First-principles data

crystal  space group  theory  result
Rb5I4Br  I4/mmm  r2SCAN shifted to the HSE06 gap + SOC  refractive index in the long-wavelength limit 1.68; electronic part of the relative permittivity (εel) 2.82; refractive index n (λ = 589 nm) 1.71; birefringence Δn at long wavelengths 0.000; birefringence at a wavelength of 589 nm 0.000; Vd 28
monoclinic chromium antimony trisulfide  P2_1/m  r2SCAN+rVV10 shifted to the HSE06 gap  n(589 nm) at 32° from c 3.59; n(589 nm) at 31° from the a axis 3.69; refractive index along the b axis at 589 nm 3.72
triclinic C8H15ClFNO4  P-1  r2SCAN+rVV10  volume 9 Å³ per atom
triclinic BiVS2  P-1  r2SCAN  DOS at EF with SOC 0.27 per eV per atom